Calculated properties

amorphous phase of In-Ga-Zn-O with 1:4:1 cation stoichiometry, Ga atom (bonded to 5 O; 3.12 Å from the defect) at interstitial H (charge -1; as a hydroxyl; nearest metals Zn at 2.4 Å, Ga at 2.5 Å, Zn at 2.6 Å, Ga at 2.6 Å and In at 3.1 Å)
functional: LAK on r2SCAN geometries
remark: such values missed their lab check; a learned potential made the glass; metals trap two of the electrons, and in HSE06 such forms are almost never as stable as charge +1; includes a lasting rearrangement of the glass
quadrupole coupling C_Q of ⁷¹Ga: -13.1 MHz

amorphous Ga-Zn oxide (Ga:Zn = 1:1), Ga atom (bonded to 5 O at 1.86 to 1.99 Å), defect-free, quenched sample 8
functional: r²SCAN
remark: such values missed their lab check; a learned potential made the glass
quadrupole coupling C_Q of ⁷¹Ga: 11.0 MHz
field-gradient asymmetry η: 0.85

amorphous In-Ga oxide (In:Ga = 1:5), Ga atom (bonded to 4 O; 3.42 Å from the defect) at an O vacancy (charge 0; the missing O was bonded to 3 Ga; nearest metals Ga at 1.5 Å, Ga at 1.6 Å, Ga at 2.1 Å, Ga at 3.3 Å and Ga at 3.4 Å)
functional: LAK on r2SCAN geometries
remark: such values missed their lab check; a learned potential made the glass
quadrupole coupling C_Q of ⁷¹Ga: -19.9 MHz

amorphous ternary oxide containing gallium and zinc in a mole ratio of 2 to 1, Ga atom (bonded to 4 O; 3.17 Å from the defect) at interstitial H (charge -1; as a hydroxyl; nearest metals Ga at 2.5 Å, Zn at 2.5 Å, Zn at 2.5 Å, Ga at 3.0 Å and Ga at 3.0 Å)
functional: r²SCAN
remark: such values missed their lab check; a learned potential made the glass; metals trap two of the electrons; includes a lasting rearrangement of the glass
quadrupole coupling C_Q of ⁷¹Ga: 33.0 MHz
field-gradient asymmetry η: 0.34

amorphous Ga₂O₃ (a-Ga₂O₃), Ga atom (with a share of the trapped electrons; neighbours O at 1.93, 1.94 and 2.18 Å; nearest metal Ga at 2.45 Å; 2.33 Å from the defect) at an O vacancy (charge 0; the missing O was bonded to 3 Ga; nearest metals Ga at 2.1 Å, Ga at 2.1 Å, Ga at 2.3 Å, Ga at 3.0 Å and Ga at 3.2 Å)
functional: HSE06 on r2SCAN geometries
remark: such values missed their lab check; a learned potential made the glass
quadrupole coupling C_Q of ⁷¹Ga: 36.4 MHz
field-gradient asymmetry η: 0.75

amorphous ternary oxide containing indium and gallium in a mole ratio of 1 to 2, Ga atom (bonded to 5 O at 1.88 to 2.00 Å), defect-free, quenched sample 4
functional: HSE06 on r2SCAN geometries
remark: such values missed their lab check; a learned potential made the glass; the sign means little, as η is near 1
quadrupole coupling C_Q of ⁷¹Ga: -11.0 MHz

amorphous Ga-Zn oxide (Ga:Zn = 5:1), Ga atom (bonded to 4 O; to 5 O without the defect; 2.37 Å from the defect) at an O vacancy with one H 3.9 Å away (charge +1; as H on metal; the missing O was bonded to 3 Ga; the metals nearest to the vacant site are Ga at 1.8 Å, Ga at 2.1 Å, Ga at 2.4 Å, Ga at 2.9 Å and Ga at 3.2 Å)
functional: HSE06 on r2SCAN geometries
remark: such values missed their lab check; a learned potential made the glass
quadrupole coupling C_Q of ⁷¹Ga: 12.2 MHz

amorphous phase of In-Ga-Zn-O with 1:2:1 cation stoichiometry, Ga atom (neighbours O at 1.81, 1.83 and 1.86 Å; H at 1.61 Å; nearest metal Ga at 2.82 Å; 1.61 Å from the defect) at an O vacancy holding two H (charge 0; as two H on metals; the missing O was bonded to 2 Ga and 1 Zn; nearest metals Zn at 1.7 Å, Ga at 1.9 Å, Ga at 2.1 Å, Ga at 3.1 Å and Zn at 3.3 Å)
functional: LAK on r2SCAN geometries
remark: such values missed their lab check; a learned potential made the glass
quadrupole coupling C_Q of ⁷¹Ga: -9.7 MHz
field-gradient asymmetry η: 0.26

amorphous phase of In-Ga-Zn-O with 2:3:1 cation stoichiometry, Ga atom (neighbours O at 1.80, 1.88 and 1.92 Å; H at 1.63 Å; nearest metal In at 2.97 Å; 1.63 Å from the defect) at interstitial H (charge -1; as H on metal; nearest metals Ga at 1.6 Å, In at 2.0 Å, Zn at 3.0 Å, Ga at 3.1 Å and In at 3.5 Å)
functional: HSE06 on r2SCAN geometries
remark: such values missed their lab check; a learned potential made the glass; usually not the lowest form at this charge; includes a lasting rearrangement of the glass
quadrupole coupling C_Q of ⁷¹Ga: 24.5 MHz
field-gradient asymmetry η: 0.79

amorphous ternary oxide containing indium and gallium in a mole ratio of 2 to 1, Ga atom (bonded to 5 O; 3.99 Å from the defect) at an O vacancy (charge 0; the missing O was bonded to 3 In and 1 Ga; nearest metals In at 2.0 Å, In at 2.1 Å, In at 2.1 Å, Ga at 2.3 Å and Ga at 4.0 Å)
functional: r²SCAN
remark: such values missed their lab check; a learned potential made the glass; it may ionize in a larger cell
quadrupole coupling C_Q of ⁷¹Ga: -12.1 MHz
field-gradient asymmetry η: 0.84